Crystal  Case  Functional  Average In–O bond length [Å]  Average In–S bond length [Å]  Shortest non-bonded S...H distance between molecules [Å]  Shortest non-bonded O...H distance between molecules [Å]  Minimum intermolecular H–H distance [Å]  Shortest non-bonded In...C distance between molecules [Å]
solid In(C7H14NOS)3 (C7H14NOS has SMILES CC(C)N(C(=O)[S-])C(C)C)  molecular crystal, space group P-1, Z = 2 in the primitive cell  rev-vdW-DF2  2.339  2.535  2.83  2.45  2.18  4.21